First-principles data

Ag3VO4 (C2/c), on the r2SCAN structure by evGW0 => calculated band gap 2.37 eV